Simulation summary

Ga₄AlAsPSb₃ [P1, triclinic]; PBE (remark: doubtful: the gap is so narrow that the bands may be inverted); harmonic average of the effective mass of holes over crystal directions 0.046 m0
LaIr₃ [R3̄m, rhombohedral]; LDA; E_f -0.5 eV atom⁻¹
SnSi₃(110) surface [C2/m, monoclinic], 11.6 Å thick hydrogen-passivated film; PBEsol; IP 4.8 eV
ZrSn₂SeS₅, atomically thin sheet; WC (remark: doubtful: it includes the strain energy of another functional's geometry); ΔE_mix vs. isostructural 2D ZrSn₂S₆ and 2D ZrSn₂Se₆ -5.805 meV per atom
Bi₂Sb₂Se₃Te₃ [Pm, monoclinic]; LDA (remark: doubtful: it includes the strain energy of another functional's geometry); E_f -0.2 eV atom⁻¹
ScIn3Te4 [I-42m], (100) surface, 8.3 Å film; LDA; surface energy γ 0.2 J/m^2
KAgNa₂Ti₂O₆ [C2, monoclinic]; LDA (remark: doubtful: it includes the strain energy of another functional's geometry); E_f -2.4 eV atom⁻¹
Ga₆As₅Sb [R3, rhombohedral], Si-on-As substitution (site 3 of 3), 20% Si substitution; r²SCAN (remark: doubtful); c 20.12 Å
MgCdZn₂Se₃S [Cm, monoclinic]; LDA (remark: doubtful); maximum zone-centre phonon frequency ω_max of the modelled cell 317.9 cm-1
MoWS₄ [P6̄m2, hexagonal]; r2SCAN+D3(BJ); lattice parameter a 3.169 Å; c 12.37 Å
SnGeO4 [P-421m]; RPBE; computed smallest valence-to-conduction band gap at the same k-point 1.115 eV
In2Ga2As3P [Fmm2]; PBEsol; energy of mixing ΔE_mix (reference states: InGaP₂ and InGaAs₂, both in space group P4̄m2) 3.345 meV per atom